Calculated properties

Q: What does PET-OMat-S (machine-learned potential) give for Ta<sub>2</sub>Mo<sub>9</sub> in C2/m?
A: The bulk modulus is 241 GPa.

Q: What does DFT-r2SCAN give for Li<sub>4</sub>NpO<sub>5</sub> in I4/m?
A: The bulk modulus is 91 GPa.

Q: What does PET-OMat-S (machine-learned potential) give for SbFeO3 in Pnma (remark: not the ground state)?
A: The bulk modulus is 140 GPa.

Q: What does SevenNet-0 (machine-learned potential) give for Zr<sub>3</sub>C in P6<sub>3</sub>22?
A: The bulk modulus is 109 GPa.

Task: estimate the PET-OMat-S (machine-learned potential) result for CoPtPd<sub>2</sub> in I-4m2.
Answer: bulk modulus 171 GPa

Task: estimate the DFT-r2SCAN result for Mg<sub>2</sub>TiHg in P4/mmm.
Answer: bulk modulus 75 GPa

Task: estimate the MACE-MPA-0 (machine-learned potential) result for Rb<sub>3</sub>SbTe<sub>4</sub> in I-43m.
Answer: bulk modulus 10 GPa

Task: estimate the MACE-MPA-0 (machine-learned potential) result for Rh4CoSi2 in R-3m.
Answer: bulk modulus 224 GPa

Task: estimate the r2SCAN+D3(BJ) result for TlOBr in Pmmn (in the TlOCl lattice).
Answer: bulk modulus 61 GPa

Task: estimate the DFT-HSE06 result for Ac<sub>2</sub>SH<sub>4</sub> in R-3m.
Answer: bulk modulus 68 GPa

Q: What does DFT-HSE06 give for Sb<sub>4</sub>N<sub>6</sub>O in Pnnm?
A: The bulk modulus is 70 GPa.

Q: What does MACE-MPA-0 (machine-learned potential) give for PbBi2O6 in P-31m?
A: The bulk modulus is 66 GPa.

Task: estimate the MACE-MPA-0 (machine-learned potential) result for GaAl5As4Sb2 in P3m1.
Answer: bulk modulus 67 GPa

Task: estimate the DFT-PBEsol result for Ag in Fm-3m.
Answer: bulk modulus 119 GPa
Measurements on it find a bulk modulus of 104 GPa (fcc, 293 K, adiabatic).

Task: estimate the MACE-MPA-0 (machine-learned potential) result for Na<sub>2</sub>GaI<sub>3</sub> in C2/m (C2/m atomic arrangement).
Answer: bulk modulus 16 GPa

Q: What does DFT-r2SCAN give for Mg4IrCu3 in P4/mmm?
A: The bulk modulus is 92 GPa.

Q: What does DFT-PBEsol give for CaYPTe in R3m (in the CaLaPTe lattice)?
A: The bulk modulus is 40 GPa.

Q: What does EAM (force field) give for Pd5Ni in P-62m?
A: The bulk modulus is 187 GPa.

Q: What does SevenNet-l3i5 (machine-learned potential) give for Sc<sub>2</sub>BiS in R-3m?
A: The bulk modulus is 83 GPa.

Q: What does DFT-PBEsol give for MnCo2In3 in P4/mmm?
A: The bulk modulus is 121 GPa.

Task: estimate the EAM (force field) result for FePd<sub>5</sub> in Cmmm.
Answer: bulk modulus 198 GPa

Task: estimate the DFT-PBEsol result for UAsSe in P4/nmm.
Answer: bulk modulus 98 GPa
When it is measured, the bulk modulus is 99 GPa.

Task: estimate the DFT-r2SCAN result for La<sub>4</sub>AlGa<sub>3</sub>O<sub>12</sub> in P-1.
Answer: bulk modulus 185 GPa

Q: What does PET-MAD-S 1.6+D3(BJ) (machine-learned potential) give for Cs<sub>2</sub>SnBr<sub>4</sub>I<sub>2</sub> in I4/mmm?
A: The bulk modulus is 14 GPa.